Simulation summary

tetragonal TiTaO4 (space group #109), (110) facet, d_slab = 9.5 Å / PBE / surface energy 0.86 J/m^2
KLi2PS4 (space group I-42m), (100) surface, 9.8 Å film / PET-OMat-S (machine-learned potential) / surface energy 0.25 J/m^2
C3Si5 (space group R3m), (11-20) surface, 7.9 Å film / MEAM (force field) / surface energy 1.74 J/m^2
Fe2PtNi (space group Pmmm), (110) surface, 4.2 Å film / PET-OMat-S (machine-learned potential) / surface energy 1.85 J/m^2
orthorhombic ordered PtGe0.5Si0.5 (space group #26), (010) facet, d_slab = 12.2 Å / PET-OMat-S (machine-learned potential) / surface energy 1.49 J/m^2
orthorhombic SrCu2O3 (space group #59), (100) facet, d_slab = 4.0 Å / r²SCAN / surface energy 1.05 J/m^2
trigonal Sr2PH (space group #156), (11-20) facet, d_slab = 6.6 Å / PBE (remark: doubtful: it includes the strain energy of another functional's geometry) / surface energy 0.59 J/m^2
cubic ThTl3 (space group #221), (111) facet, d_slab = 5.5 Å / r²SCAN / surface energy 0.81 J/m^2
cubic LiCd (space group #227), (111) facet, d_slab = 11.2 Å / PBE+D3(BJ) (remark: doubtful: it includes the strain energy of another functional's geometry) / surface energy 0.98 J/m^2
monoclinic ordered Hf0.5Ti0.5O2 (space group #7), (010) facet, d_slab = 10.5 Å / PBEsol / surface energy 0.78 J/m^2
tetragonal ordered In0.5Al0.5N (space group #122), (110) facet, d_slab = 5.0 Å / PBE / surface energy 1.75 J/m^2
tetragonal Ce2BiO2 (space group #139), (101) facet, d_slab = 3.8 Å / MACE-MPA-0 (machine-learned potential) / surface energy 0.63 J/m^2
rhombohedral ordered Mg0.25Zn0.75O (space group #166), (11-20) facet, d_slab = 4.6 Å / PBE / surface energy 1.66 J/m^2
Li2CaSiO4 (space group I-42m), (100) surface, 7.5 Å film / MACE-MPA-0 (machine-learned potential) / surface energy 1.08 J/m^2
monoclinic ZnWO4 (zinc tungstate) (space group #13), (001) facet, d_slab = 10.0 Å / PBEsol (remark: doubtful: it includes the strain energy of another functional's geometry) / surface energy 1.18 J/m^2
cubic TaOs2Al (space group #225), (110) facet, d_slab = 6.5 Å / PBE (remark: doubtful: it includes the strain energy of another functional's geometry) / surface energy 2.77 J/m^2
tetragonal GeSc2Te4 (space group #119), (100) facet, d_slab = 8.9 Å / PBEsol (remark: doubtful: it includes the strain energy of another functional's geometry) / surface energy 0.36 J/m^2
rhombohedral ordered Ga0.2Al0.8P (space group #160), (11-20) facet, d_slab = 3.9 Å / PBE+D3(BJ) (remark: doubtful: it includes the strain energy of another functional's geometry) / surface energy 0.92 J/m^2
orthorhombic Zn3O2S (space group #44), (100) facet, d_slab = 7.0 Å / PBE / surface energy 0.50 J/m^2
NaCl-type hafnium carbide, (001) facet, d_slab = 7.0 Å / LDA (remark: doubtful: it includes the strain energy of another functional's geometry) / surface energy 2.15 J/m^2; vs expt.: HfC (phase not stated): mean surface energy = 1.825 J/m² (1773 K, multiphase equilibrium)
NbW (space group Cmme), (100) surface, 9.7 Å film / PBE / surface energy 3.23 J/m^2
rhombohedral ZrTaC2 (space group #166), (11-20) facet, d_slab = 8.0 Å / PBEsol / surface energy 3.51 J/m^2
trigonal HgZnSSe (space group #156), (11-20) facet, d_slab = 4.0 Å / SevenNet-l3i5 (machine-learned potential) / surface energy 0.12 J/m^2
hexagonal ordered Ta0.5Nb0.5N (space group #187), (11-20) facet, d_slab = 8.9 Å / PBE / surface energy 2.46 J/m^2